Computed values

According to LC-ωPBE-D3(BJ)/SMD//B3LYP-D4 with no outer waters, the aqueous conversion of [Cu(CH5N)(H2O)3]⁺ (roughly seesaw, singlet, ligand bound by 1 amine N) to [Cu(CH5N)(H2O)]⁺ (linear, singlet, ligand bound by 1 amine N) (balanced by liquid water; ligand, in any protonation state: methylamine) (remark: not checked against measurements) has a standard-state Gibbs free energy change (25 °C) of -17.3 kJ/mol. At the ωB97M-V/SMD//B3LYP-D4 with no outer waters level, the aqueous conversion of [In(NH3)2(OH)(H2O)3]²⁺ (distorted octahedral, singlet) to [In(NH3)2(OH)(H2O)2]²⁺ (trigonal bipyramidal, singlet) (balanced by liquid water) (remark: not checked against measurements) shows a standard-state Gibbs free energy change (25 °C) of 9.6 kJ/mol.